Q: What does r2SCAN+rVV10 give for wurtzite AlN with Li on 8.33% of the cation sites and Si on 16.7% of the cation sites (stress-free, one quasi-random Al36Si8Li4N48 cell)?
A: The longitudinal sound speed along c at open circuit is 11.05 km/s.

Q: What does DFT-r2SCAN give for wurtzite GaN with 4.17% Ca and 4.17% Hf on the cation sublattice (zero pressure, one Ga44Ca2Hf2N48 SQS) (remark: not checked against measurements)?
A: The longitudinal sound speed along c at open circuit is 7.52 km/s.

Q: What does r2SCAN+rVV10 give for wurtzite GaN with Sr on 16.7% of the cation sites and Ge on 16.7% of the cation sites (stress-free, one quasi-random Ga32Sr8Ge8N48 cell) (remark: not checked against measurements; linear only in small strains)?
A: The longitudinal sound speed along c at open circuit is 6.16 km/s.

Task: estimate the DFT-PBEsol result for wurtzite Al0.75Sc0.25N with 8.33% Zn and 8.33% Si on the cation sublattice (zero pressure, one Al28Sc12Si4Zn4N48 SQS).
Answer: longitudinal sound speed along c at open circuit 8.73 km/s